CaF2-type nickel disilicide, ε_biax = -1.5% in the (110) plane by CHGNet 0.3.0 (machine-learned potential) (remark: without LO-TO splitting) → highest optical phonon frequency at Γ 251 cm-1
Fe2GaNi2 (R-3m) by PBEsol → elastic stiffness c13 96.83 GPa, elastic stiffness c33 351.4 GPa, elastic stiffness c44 53.77 GPa, maximum local spin moment 2.452 μB, Poisson's ratio ν_H in the Hill approximation 0.384, polycrystalline longitudinal sound velocity 5.403 km/s
Hg4Mg2S3Se3 (P2/m) by r2SCAN → mass density 7.550 g/cm3, average nearest-neighbor distance ⟨d_NN⟩ 2.657 Å, cell length a 6.830 Å, unit-cell parameter b 3.947 Å, c-axis length 9.661 Å, cell angle beta (conventional cell) 90.16 deg
cinnabar CdTe (P3121), +1.2% biaxial strain in the (10-10) plane by PBEsol → strain energy E_s 1.879 meV/atom, average in-plane stress (tensile positive) 0.819 GPa